DFT results

Q: What does revPBE give for the (001) surface of Ru2Al3 (I4/mmm) (d_slab = 21.4 Å) (remark: doubtful: it includes the strain energy of another functional's geometry)?
A: The surface energy is 1.20 J/m2.